{"compound": "h-BN-type MgO", "method": "DFT (r2SCAN)", "quadrupole coupling size (O) [MHz]": 0.444, "highest NQR line (O) [MHz]": 0.133}
{"compound": "LaNb2Al4", "space_group": "I4/mmm", "method": "DFT (r2SCAN)", "quadrupole coupling size (Nb) [MHz]": 23.7, "highest NQR line (Nb) [MHz]": 3.94, "field gradient Vzz (Al) [×10²¹ V/m²]": -2.65, "field gradient's asymmetry (Al)": 0.43, "quadrupole coupling size (Al) [MHz]": 9.41, "highest NQR line (Al) [MHz]": 2.73}
{"compound": "Ba₆Sb₂AsN", "space_group": "P2₁/c", "method": "r2SCAN+rVV10", "quadrupole coupling size (As) [MHz]": 22.6, "highest NQR line (As) [MHz]": 11.9, "field gradient Vzz (N) [×10²¹ V/m²]": 0.71, "field gradient's asymmetry (N)": 0.45, "quadrupole coupling size (N) [MHz]": 0.352, "highest NQR line (N) [MHz]": 0.303}
{"compound": "Ca2CuTaO6", "space_group": "P21/m", "method": "DFT (r2SCAN)", "quadrupole coupling size (Ta) [MHz]": 2070, "highest NQR line (Ta) [MHz]": 405}